Computed values

crystal; space group; system; functional; remark; result
clean β-Mo₂N(001); -; ordered monolayer of the amine C8H19N (R-NH2 → RNH2*, R = octyl), 3.69 molecules per nm², 2 per cell; rev-vdW-DF2; "this kind of calculation missed its lab check; r2SCAN+rVV10's magnetism here may be an artefact"; monolayer thickness (from the uncoated surface's top atom to the molecules', not counting H) 8.2 Å
NiSi; Pnma; Be migration by the vacancy mechanism, on Si's site, paired with a vacancy of Si, axes b < a < c, rich limits set by the pure elements or spontaneous vacancies, ignoring other compounds; RPBE on r2SCAN geometries; "the same calculation in r2SCAN missed its lab check; diffusion in real samples may be far faster"; "activation energy of diffusion with equilibrium vacancies (Ni-rich) 1.53 eV; activation energy of diffusion with equilibrium vacancies (Si-rich) 2.46 eV"
interstitial C at the Σ5 (210)[001] symmetric tilt grain boundary in fcc Cu; -; one C atom per 0.14 nm² of boundary, pulled along its normal at 0 K with the lateral lattice held, 30-site bicrystal 3.6 Å across at its narrowest with boundaries 12 Å apart, strain counted from the clean bicrystal's length; DFT-r2SCAN; -; "distance between the Cu-Cu neighbours that the load stretches most (at the highest stress) 3.11 Å; radius of the largest void, to the nearest nucleus (at the highest stress) 1.8 Å; largest lateral slip between neighbouring atoms (at the highest stress) 0.1 Å"
amorphous Si₂N₂O with NH₂, OH and NH surface densities of 1.7, 3.4 and 3.4 nm⁻², respectively; -; "etch step (*NH)(*O)SiF2 + HF(g) + H2O(g) → (*NH)SiF3 + *OH + H2O(g) (HF breaking the Si-O back bond, with H2O as the proton's relay; once the site has reacted with 1 HF), at the Si that starts bonded to F at 1.58, F at 1.60, O at 1.62 and N at 1.68 Å, whose 1.62 Å bond breaks, 1.18 nm² cell"; RPBE//r2SCAN+rVV10; "not checked against measurements; a better way to the gas may need less; its edge-sharing tetrahedra may be unusually reactive; one patch of a glass that a learned potential made; one site of one small amorphous model; the surface is metastable, as it has a lower form"; desorption energy of the gaseous product -0.18 eV
Sn substituting for Si at the (131) twin boundary in C54 TiSi2; -; 2.74 solute atoms per nm², with a the shortest axis and c the longest; r2SCAN + Landauer transport; "this method missed its lab check on pure metals' clean boundaries; may not be converged"; "specific resistance added to the clean boundary's -0.22 fΩ m²; specific resistance 1.72 fΩ m²; mean electron reflection probability 51.7 %; Landauer conductance per area 0.3011 ×10¹⁵ S/m²"
2H-AlN; -; Hf_{Al}-Nᵢ, charge +1, spin 1/2, about C1 symmetry, nucleus: N with 4 Al at 1.86 to 1.90 Å, 3.68 Å from the atom with the most spin, mean of 2 alike; DFT-HSE06; -; "principal ¹⁴N hyperfine value (smallest in size) 4.46 MHz; principal ¹⁴N hyperfine value (middle in size) 4.49 MHz; principal ¹⁴N hyperfine value (largest in size) 9.38 MHz; core-polarization part of the isotropic ¹⁴N hyperfine coupling -1.44 MHz"
OsSi; Pm3̄m; self-supporting film (orientation (110), thickness 3.95 nm), 19 atomic layers; DFT-r2SCAN; not checked against measurements; "excess energy over the bulk crystal (0 K) 0.074 eV/atom; excess energy per nominal surface area (0 K) 1.86 J/m²"
CaF2; Fm-3m; Na on Ca's site next to a vacancy of F, in its lowest form at each charge; DFT-HSE06; "the supercell may bias an open shell's anisotropy; not checked against measurements"; "transition level above the valence band top at a hydrostatic volume change of -1.5% (0/-1) 8.326 eV; transition level above the valence band top at a hydrostatic volume change of +1.5% (0/-1) 8.235 eV; transition level above the valence band top at -2% biaxial strain in the (001) plane in the most favourable orientation (0/-1) 8.314 eV; transition level above the valence band top at +2% biaxial strain in the (001) plane in the most favourable orientation (0/-1) 8.086 eV; transition level above the valence band top at -1% strain under uniaxial stress along [110] in the most favourable orientation (0/-1) 8.288 eV; transition level above the valence band top at +1% strain under uniaxial stress along [110] in the most favourable orientation (0/-1) 8.256 eV"
Ir-site Y in amorphous Ir₄₅Ta₅₅; -; mean over sites; DFT-r2SCAN; "not checked against measurements; a learned potential made the glass; only 2 sites gave a value"; substitution energy (against bulk Y and bulk Ir) 2.51 eV
hydroxylated monoclinic HfO₂(1̄11) surface (2.3 terminal OH/nm², 2.3 bridging OH/nm²); -; "Br atom (in Br2HHfO; bonded to Hf, and to Hf of the surface) of the adsorbed product of the step O-HfBr3* + H2O → O-HfBr2(OH)* + HBr (earlier: HfBr4 binds at O-H and loses Br as HBr), coverage 0.76 per nm²"; r2SCAN on r2SCAN+rVV10 geometries; the product may have lower forms; "Bader charge of Br (ground state) -0.69 e; Bader charge of Br (with the core hole, counting its charge) 0.05 e; adsorbate's gain of Bader electrons with the core hole (which overstates the charge transfer) 0.22"
the reaction Al(MeCp)I* → Al(MeCp)* + I* on Al-terminated D023-ZrAl3(110); -; -; rev-vdW-DF2; this method puts whole depositions too far uphill; reaction energy (each species adsorbed separately) -0.15 eV
amorphous Ga-Zn-O with Ga:Zn = 1:2; -; "Zn atom (bonded to 4 O; 3.66 Å from the defect) at an O vacancy with one H 2.8 Å away (charge -1; as H on metal; the missing O was bonded to 3 Ga; the metals nearest to the vacant site are Ga at 1.5 Å, Ga at 1.6 Å, Ga at 2.5 Å, Zn at 3.3 Å and Zn at 3.7 Å)"; DFT-r2SCAN; "not checked against measurements; a learned potential made the glass; metals trap two of the electrons, and in HSE06 such forms are almost never as stable as charge +1; without the cell's charged background, about 0.2 eV higher per unit of positive charge; with the core hole its sign may differ"; "initial-state Zn 1s binding-energy shift (relative to its element's mean in the defect-free film) 0.21 eV; initial-state Zn 1s binding-energy shift (relative to the same atom without the defect) 0.12 eV"